First-principles data

r²SCAN molecular dynamics gives the recoil ejection of WF from the surface of clean W(110) + 7.1 F/nm² (recoil of 11.99 eV along the outward normal given to the entire WF group with the ligands it shares with neighbours, 10 W–W, 1 W–F and 1 F–W surface bonds, W 1.55 Å beneath the top atom, cell area 0.85 nm², 0 K, one trajectory) a greatest force pulling the WF back of 4.65 eV/Å, a rise of the WF at the greatest force of 0.790 Å, an angle of its flight from the normal (as the WF comes clear) of 55 degrees, a kinetic energy of its lateral motion (as the WF comes clear) of 0.48 eV, a kinetic energy of its rotation and vibration (as the WF comes clear) of 0.21 eV and a kinetic energy of the slab (as the WF comes clear) of 1.18 eV.